1. carbon impurity at the (112̄1)[11̄00] symmetric tilt boundary in hexagonal close-packed ruthenium, one solute atom per 0.84 nm²: PBEsol (remark: the same calculation in r2SCAN missed its lab check) minimum segregation energy over all sites, relative to an interstitial site in bulk Ru (negative if bound) -0.32 eV